Relaxed structures from a DFT study of the aqueous equilibrium [Rh(H2O)6]³⁺ + C2H7NO ⇌ [Rh(C2H7NO)(H2O)4]³⁺ + 2 H2O; ligand, in any protonation state: ethanolamine

They can include metastable forms and fragments. Learned potentials proposed many of the starting structures.

A dissolved species (2 C, 17 H, 1 N, 6 O and 1 Rh atoms, charge +3, singlet), relaxed in B3LYP-D4 in a continuum of water:
27
pbc="F F F"
Rh 0.939 -0.119 0.201
N -0.888 -0.988 0.506
C -2.003 -0.827 -0.469
C -2.653 0.542 -0.46
O -1.74 1.55 -0.939
H -1.206 -0.689 1.437
H -0.686 -1.991 0.592
H -1.632 -1.092 -1.468
H -2.778 -1.561 -0.195
H -3.533 0.502 -1.118
H -2.985 0.806 0.558
O 0.271 1.711 0.815
O 1.623 -1.951 -0.423
O 1.363 -0.6 2.152
O 2.834 0.738 -0.095
O 0.512 0.359 -1.743
H 0.009 1.729 1.754
H 2.151 -0.132 2.485
H 2.54 -2.134 -0.145
H 1.235 0.875 -2.145
H 3.573 0.138 0.112
H -2.233 2.32 -1.263
H -0.54 1.948 0.287
H -0.302 0.926 -1.786
H 1.612 -2.047 -1.394
H 2.979 1.536 0.445
H 1.536 -1.549 2.297

A dissolved species (2 C, 15 H, 1 N, 5 O and 1 Rh atoms, charge +3, singlet), relaxed in B3LYP-D4 in a continuum of water:
24
pbc="F F F"
Rh 0.045 0.225 -0.585
N -1.399 0.026 0.823
C -0.753 -0.254 2.137
C 0.387 -1.217 1.913
O 1.211 -0.612 0.863
H -2.015 -0.75 0.547
H -1.985 0.867 0.88
H -1.489 -0.681 2.833
H -0.386 0.699 2.541
H 0.038 -2.198 1.56
H 1.011 -1.332 2.809
O -0.473 -1.627 -1.292
O 0.481 2.075 0.176
O -1.21 1.059 -1.978
O 1.583 0.407 -2.007
H 1.3 2.081 0.707
H -0.853 -1.598 -2.19
H 1.841 -0.444 -2.407
H -1.773 1.78 -1.638
H 2.403 0.791 -1.647
H 0.278 -2.248 -1.334
H 1.878 -1.243 0.533
H 0.599 2.754 -0.513
H -0.719 1.438 -2.731

A dissolved species (2 C, 17 H, 1 N, 6 O and 1 Rh atoms, charge +3, singlet), relaxed in B3LYP-D4 in a continuum of water:
27
pbc="F F F"
Rh -0.683 0.73 0.173
N 0.07 -0.344 -1.4
C 0.59 -1.728 -1.224
C 1.942 -1.801 -0.545
O 1.854 -1.334 0.817
H -0.698 -0.378 -2.081
H 0.798 0.238 -1.835
H -0.166 -2.317 -0.688
H 0.702 -2.162 -2.229
H 2.272 -2.85 -0.554
H 2.681 -1.191 -1.089
O -0.757 2.4 -1.019
O 1.212 1.264 0.721
O -2.564 0.211 -0.468
O -0.676 -0.895 1.415
O -1.539 1.891 1.706
H 2.595 -1.679 1.34
H 0.116 2.69 -1.344
H -1.325 2.308 -1.807
H 1.727 0.436 0.918
H 1.221 1.804 1.533
H -3.255 0.801 -0.113
H -2.819 -0.69 -0.196
H 0.25 -1.258 1.47
H -0.952 -0.681 2.325
H -1.395 2.846 1.578
H -1.202 1.69 2.597

A dissolved species (2 C, 17 H, 1 N, 6 O and 1 Rh atoms, charge +3, singlet), relaxed in B3LYP-D4 in a continuum of water:
27
pbc="F F F"
Rh -0.668 0.674 0.237
N -0.659 -1.243 -0.481
C 0.438 -2.198 -0.16
C 1.736 -1.923 -0.891
O 2.31 -0.67 -0.467
H -0.761 -1.171 -1.502
H -1.541 -1.646 -0.145
H 0.095 -3.199 -0.463
H 0.581 -2.208 0.928
H 2.435 -2.741 -0.664
H 1.568 -1.894 -1.981
O -2.011 0.05 1.662
O 0.624 1.239 -1.24
O 0.864 0.298 1.542
O -0.814 2.639 0.97
O -2.223 1.001 -1.064
H -1.243 3.249 0.342
H 1.146 1.086 2.041
H 0.883 2.175 -1.162
H -3.04 1.305 -0.627
H -1.574 -0.349 2.438
H 3.261 -0.652 -0.659
H 0.044 3.047 1.187
H 1.457 0.698 -1.147
H -2.012 1.673 -1.739
H 1.659 -0.021 1.037
H -2.553 0.782 2.011

A dissolved species (2 C, 15 H, 1 N, 5 O and 1 Rh atoms, charge +3, singlet), relaxed in B3LYP-D4 in a continuum of water:
24
pbc="F F F"
Rh 0.043 0.23 -0.591
N -1.402 0.03 0.818
C -0.756 -0.251 2.131
C 0.381 -1.218 1.907
O 1.206 -0.613 0.855
H -2.017 -0.745 0.541
H -1.987 0.872 0.876
H -1.492 -0.675 2.829
H -0.385 0.701 2.534
H 0.029 -2.198 1.553
H 1.005 -1.335 2.802
O -0.474 -1.621 -1.299
O 0.476 2.084 0.161
O -1.213 1.067 -1.981
O 1.578 0.407 -2.015
H 1.149 2.06 0.867
H -0.865 -1.593 -2.193
H 1.84 -0.447 -2.404
H -1.751 1.806 -1.641
H 2.397 0.797 -1.659
H 0.28 -2.237 -1.353
H 1.869 -1.248 0.523
H 0.815 2.701 -0.514
H -0.725 1.423 -2.746

A dissolved species with 12 outer waters (2 C, 39 H, 1 N, 17 O and 1 Rh atoms, charge +3, singlet), relaxed in B3LYP-D4 in a continuum of water:
60
pbc="F F F"
Rh -0.538 -0.42 0.211
N -1.906 -0.402 1.71
C -1.226 -0.766 2.983
C -0.208 -1.846 2.696
O 0.634 -1.336 1.628
H -2.68 -1.063 1.503
H -2.328 0.529 1.785
H -1.965 -1.115 3.719
H -0.73 0.132 3.375
H -0.688 -2.778 2.36
H 0.423 -2.048 3.572
O -1.198 -2.285 -0.359
O 0.069 1.425 0.845
O -1.842 0.498 -1.086
O 0.959 -0.459 -1.282
H 0.896 1.362 1.391
H -2.035 -2.223 -0.895
H 1.134 -1.392 -1.56
H -2.283 1.307 -0.658
H 1.832 -0.08 -0.939
H -0.51 -2.739 -0.916
H 1.274 -2.052 1.286
H 0.266 2.052 0.078
H -1.366 0.822 -1.9
O 2.313 -3.094 0.747
H 2.52 -3.817 1.359
H 3.182 -2.654 0.516
O 3.192 0.556 -0.367
H 3.321 1.446 -0.784
H 3.001 0.741 0.58
O -4.253 -2.029 1.124
H -4.138 -1.995 0.151
H -4.16 -2.966 1.352
O -0.219 1.25 -3.049
H -0.31 1.148 -4.008
H 0.393 0.55 -2.733
O -3.504 -1.665 -1.544
H -3.819 -1.91 -2.427
H -3.137 -0.757 -1.611
O 0.515 3.088 -1.138
H 0.228 2.594 -1.938
H -0.156 3.794 -0.998
O 0.989 -3.142 -1.599
H 1.17 -3.794 -2.292
H 1.545 -3.371 -0.815
O 2.298 0.875 2.222
H 2.656 1.251 3.041
H 1.961 -0.014 2.439
O -2.96 2.513 0.098
H -2.523 3.367 -0.132
H -3.894 2.629 -0.137
O 4.536 -1.797 0.025
H 4.175 -0.914 -0.229
H 4.926 -2.159 -0.785
O -1.562 4.817 -0.56
H -1.413 5.436 0.174
H -1.926 5.361 -1.277
O 3.265 3.093 -1.35
H 2.288 3.228 -1.323
H 3.515 3.22 -2.278

A dissolved species with 12 outer waters (2 C, 41 H, 1 N, 18 O and 1 Rh atoms, charge +3, singlet), relaxed in B3LYP-D4 in a continuum of water:
63
pbc="F F F"
Rh -0.498 -0.61 -0.093
N -2.228 -1.701 -0.025
C -3.398 -1.381 -0.884
C -4.145 -0.119 -0.493
O -3.365 1.061 -0.738
H -2.54 -1.749 0.965
H -1.923 -2.65 -0.262
H -3.068 -1.335 -1.931
H -4.107 -2.219 -0.795
H -5.067 -0.076 -1.092
H -4.428 -0.159 0.572
O -1.355 0.955 0.942
O 0.311 -2.131 -1.2
O 0.025 -1.55 1.655
O 1.326 0.447 -0.135
O -1.064 0.25 -1.873
H -1.632 0.734 1.881
H 0.377 -0.924 2.352
H 0.928 -2.674 -0.645
H -0.342 0.834 -2.258
H 2.14 -0.131 -0.019
H -3.961 1.852 -0.821
H -2.184 1.202 0.443
H -1.884 0.782 -1.743
H 0.86 -1.775 -1.979
H 1.353 1.133 0.58
H 0.744 -2.215 1.479
O -1.909 0.393 3.47
H -2.317 1.092 4.003
H -0.971 0.326 3.764
O 1.296 3.96 -3.787
H 2.147 4.398 -3.625
H 0.633 4.589 -3.462
O -3.258 -1.895 2.707
H -2.788 -1.123 3.097
H -2.897 -2.666 3.169
O 3.485 -1.068 0.106
H 3.904 -1.181 -0.779
H 4.179 -0.716 0.715
O 1.081 1.465 -2.707
H 1.178 2.385 -3.055
H 1.451 1.44 -1.803
O 0.997 2.275 1.813
H 0.05 2.321 1.58
H 1.326 3.186 1.832
O 1.69 -1.213 -3.207
H 1.535 -0.244 -3.199
H 2.647 -1.317 -3.007
O -5.014 3.165 -0.973
H -4.899 3.823 -0.268
H -4.882 3.664 -1.796
O 1.922 -3.134 0.698
H 2.667 -2.491 0.555
H 2.303 -3.99 0.944
O 0.797 0.168 3.532
H 1.491 -0.033 4.178
H 1.056 1 3.072
O 4.382 -1.461 -2.475
H 4.808 -2.315 -2.65
H 4.975 -0.799 -2.864
O 5.391 -0.108 1.818
H 5.4 -0.573 2.67
H 5.268 0.826 2.053
